Compound, Symmetry, System, Method, Remark, ΔE_f [eV]
YScAgCu, P4mm, "neutral Sc vacancy, 32-atom cell, from the pure elements", HSE06, doubtful: it includes the strain energy of another functional's geometry, 1.56
In4P3As, P3m1, "neutral In self-interstitial (In_{i}), 32-atom supercell, referenced to the pure elements", HSE06, doubtful: it includes the strain energy of another functional's geometry, 3.09